Computed values

thallium yttrium tin sulfide (TlYSn2S4) (R3m); DFT-r2SCAN; theoretical band gap 0.51 eV
tantalum iron germanide (TaFeGe) (Amm2); DFT-r2SCAN; theoretical band gap 0.00 eV